Formula, Case, Functional, Remark, Result
pristine (-111) facet of m-HfO2, "surface Hf atom (bonded to 6 O and 2 H, and to B of the adsorbate; 1.3 Å below the adsorbate-free surface's top heavy atom) beside reacted B2H6 (rearranged), surface concentration Γ = 0.76 nm⁻²", r²SCAN on r²SCAN+rVV10 geometries, other products may be lower, "Hf Bader charge (ground state) 2.62 e; Bader atomic charge q(Hf) in the core-hole final state, hole charge counted 2.73 e"
Pbca-ZrO2 (antipolar orthorhombic polymorph), fully relaxed cell, r²SCAN+rVV10, not checked against measurements, energy relative to the polar orthorhombic Pca2_1 phase -13.8 meV per formula unit
amorphous InGaZnO4 quenched at 270 K/ps, "O atom (bonded to 1 In and 2 Ga; to 1 In, 1 Ga and 1 Zn without the defect; 2.31 Å from the defect) at an O vacancy holding one H (charge -1; as H on metal; the missing O was bonded to 2 In and 2 Ga; nearest metals Ga at 2.1 Å, In at 2.4 Å, Ga at 2.4 Å, In at 2.8 Å and In at 3.2 Å)", DFT-r2SCAN, "not checked against measurements; a learned potential made the glass; it may ionize in a larger cell; metals trap two of the electrons, and in HSE06 such forms are almost never as stable as charge +1; includes a lasting rearrangement of the glass; without the cell's charged background, about 0.2 eV higher per unit of positive charge; with the core hole its sign may differ", "initial-state chemical shift of the O 1s binding energy from its mean in the defect-free film -0.11 eV; O 1s binding energy shift in the initial-state approximation, relative to the same atom without the defect 0.23 eV"
Pca2₁ HfO2 with 12.5% Ti on the cation sites, "stress-free, single Hf28Ti4O64 special quasirandom structure, collective polarization reversal through the Pbcm intermediate with oxygen crossing the cation planes", DFT-PBEsol, not checked against measurements, polarisation switching barrier 134.7 meV per formula unit; end-point energy difference of the switching path (final minus initial) at fixed dopant arrangement -0.2 meV per formula unit; spontaneous polarization Ps (half the switched charge along c) 69.0 μC/cm2